{"formula": "Mn3Cr13", "sg": "Amm2, orthorhombic", "xc": "DFT (r2SCAN)", "density of states at the Fermi level [per eV per atom]": 0.40}